{"formula": "LiCdZn", "sg": "P3m1", "xc": "r2SCAN meta-GGA", "total magnetic moment per atom [μ_B/atom]": 0.0}
{"formula": "PbSb2O6-type calcium metaantimonate", "sg": "P-31m", "xc": "r²SCAN+rVV10", "ΔHf [eV per atom]": -2.1}
{"formula": "tetragonal lithium tetrasilicate", "sg": "P4₂", "xc": "r²SCAN+rVV10", "ΔHf [eV per atom]": -2.9}
{"formula": "orthorhombic BaAg₄Sb₂", "sg": "Cmmm", "xc": "DFT (PBEsol)", "V/N [Å^3/atom]": 24}
{"formula": "rhombohedral PbSb₂Te₄", "sg": "R-3m", "xc": "HSE06 hybrid DFT", "theoretical E_gap [eV]": 0.6}
{"formula": "perovskite-type rubidium niobate", "sg": "Amm2", "xc": "HSE06 hybrid DFT", "ΔHf [eV per atom]": -2.5}
{"formula": "rhombohedral SnP₂S₆", "sg": "R3", "xc": "r²SCAN+rVV10", "effective mass of electrons [m₀]": 0.53}
{"formula": "rhombohedral lead tetrafluoride", "sg": "R-3c", "xc": "r²SCAN+rVV10", "total magnetic moment per atom [μ_B/atom]": 0.0}
{"formula": "tetragonal Ni₂BeSi", "sg": "P4/mmm", "xc": "r2SCAN meta-GGA", "ΔHf [eV per atom]": -0.4}
{"formula": "monoclinic PbGeBr₂Cl₂", "sg": "P2₁", "xc": "r²SCAN, of the electrons alone, at long wavelengths", "birefringence Δn": 0.107, "refractive index": 2.224}
{"formula": "trigonal HgIn₂NbF₆", "sg": "P-3", "xc": "r²SCAN+rVV10", "theoretical E_gap [eV]": 0.0}
{"formula": "tetragonal NaCuSe", "sg": "P4/nmm", "xc": "HSE06 hybrid DFT", "total magnetic moment per atom [μ_B/atom]": 0.0}
{"formula": "rhombohedral CsPt₃PbBi₂", "sg": "R-3m", "xc": "r2SCAN meta-GGA", "theoretical E_gap [eV]": 0.0}
{"formula": "orthorhombic CaCu₃Zn₂", "sg": "Cccm", "xc": "r2SCAN meta-GGA", "photon-energy span of the hyperbolic band [eV]": 0.00, "C* (CIE L*C*h)": 13, "CIE 1976 lightness (L*)": 90, "colour coordinate a*": 1, "b* value": 13, "smallest principal plasma frequency ħω_p [eV]": 6.02}
{"formula": "tetragonal Ti₃O₄F₂", "sg": "P4/mmm", "xc": "DFT (PBEsol)", "total magnetic moment per atom [μ_B/atom]": 0.0}
{"formula": "trigonal Y₂POF", "sg": "P-3m1", "xc": "HSE06 hybrid DFT", "theoretical minimum direct energy gap [eV]": 3.08}